orthorhombic KV(HPO3)2 (space group Cmc2_1, no. 36), neutral potassium vacancy, K-rich / r²SCAN+U / formation energy E_f: 4.00 eV
rhombohedral Ba2BiSbO6 / r²SCAN with HSE06 band edges / Fermi-level limit for hole doping measured upward from the top of the valence band: 0.17 eV / depth of the n-type pinning level below EC: 0.90 eV
wurtzite HgSe (space group P63mc), (21-30) surface, ending in HgSe over HgSe / r²SCAN+rVV10 / vertical relaxation of surface mercury (negative towards the centre of the slab): -0.98 Å / vertical relaxation of surface selenium (negative towards the centre of the slab): 0.32 Å
tetragonal Ag2AlBS4 (space group I-4, no. 82), boron vacancy, in the growth that favours it most / r²SCAN with HSE06 band edges (remark: further charges may be stable) / formation energy in the +2 charge state with the Fermi level at the valence band maximum: 1.98 eV / formation energy in the +1 charge state with the Fermi level at the valence band maximum: 1.71 eV / formation energy in the 0 charge state with the Fermi level at the valence band maximum: 3.25 eV / formation energy in the -2 charge state with the Fermi level at the valence band maximum: 4.89 eV / formation energy in the -3 charge state with the Fermi level at the valence band maximum: 6.67 eV